crystal & symmetry & case & method & remark & formation energy [eV] \\
\hline
WMo$_{3}$Se$_{8}$ & #187 & neutral tungsten-on-molybdenum antisite (WMo) (site 1 of 2), 48-site supercell, all Δμ = 0 relative to the elemental phases & rev-vdW-DF2 & doubtful: it includes the strain energy of another functional's geometry & 0.24 \\
Mg3ZnO4 & Pm-3m & neutral O vacancy (next to 4 Mg and 2 Zn), 32-atom cell, from the pure elements & MACE-MPA-0 (machine-learned potential) & - & 6.11 \\
15R-SiC & - & neutral native carbon interstitial (C$_{i}$), in the silicon-rich limit, using a cell of 40 atoms & DFT (LDA) & doubtful: it includes the strain energy of another functional's geometry & 6.72 \\
Nb$_{2}$CAs MAX phase & - & neutral carbon-site vacancy (VC), 32-site supercell, all Δμ = 0 relative to the elemental phases & MACE-MPA-0 (machine-learned potential) & - & 1.41 \\
MgZn$_{3}$S$_{4}$ & #156 & neutral sulfur-site vacancy (VS) (site 1 of 4), 32-site supercell, all Δμ = 0 relative to the elemental phases & revPBE & doubtful: it includes the strain energy of another functional's geometry & 3.58 \\
Pt$_{2}$STe & - & neutral sulfur-site vacancy (VS) in a sheet, 36-site supercell, all Δμ = 0 relative to the elemental phases & WC & doubtful: it includes the strain energy of another functional's geometry & 2.00 \\
W$_{3}$MoN$_{4}$ & #8 & neutral tungsten-site vacancy (VW) (site 2 of 3), 24-site supercell, all Δμ = 0 relative to the elemental phases & PET-MAD-S 1.6 (machine-learned potential) & - & -2.39 \\
GeBiSb$_{3}$Te$_{7}$ & #156 & neutral tellurium-site vacancy (VTe) (site 2 of 7), 36-site supercell, all Δμ = 0 relative to the elemental phases & PET-OMat-S (machine-learned potential) & doubtful: it includes the strain energy of another functional's geometry & 1.09 \\
Na$_{3}$AlGeSe & #9 & neutral aluminum-site vacancy (VAl), 24-site supercell, all Δμ = 0 relative to the elemental phases & DFT (LDA) & doubtful: it includes the strain energy of another functional's geometry & 1.05 \\
ZrTiVN3 & P3m1 & neutral N vacancy (next to 3 Ti and 3 V), 24-atom cell, from the pure elements & MACE-MPA-0 (machine-learned potential) & - & 2.18 \\
GeC & #187 & neutral carbon-on-germanium antisite (CGe), in the germanium-rich limit, using a cell of 36 atoms & DFT (LDA) & doubtful: it includes the strain energy of another functional's geometry & 1.69 \\
InGaPSb & #160 & neutral phosphorus-on-antimony antisite (PSb), 28-site supercell, all Δμ = 0 relative to the elemental phases & PET-OMat-S (machine-learned potential) & - & -0.63 \\
SnGe$_{3}$SSe$_{3}$ & #160 & neutral tin-site vacancy (VSn), 32-site supercell, all Δμ = 0 relative to the elemental phases & SevenNet-l3i5 (machine-learned potential) & - & 0.42 \\
ZnGeN$_{2}$ & #166 & neutral zinc-site vacancy (VZn), 28-site supercell, all Δμ = 0 relative to the elemental phases & DFT-r2SCAN & - & 2.61 \\
MoSSe & - & neutral selenium-on-sulfur antisite (SeS) in a sheet, 36-site supercell, all Δμ = 0 relative to the elemental phases & DFT-PBEsol & - & 0.36 \\
rock-salt BaTe & #225 & neutral barium-site vacancy (VBa), in the tellurium-rich limit, using a cell of 32 atoms & DFT-PBE & doubtful: it includes the strain energy of another functional's geometry & 2.24 \\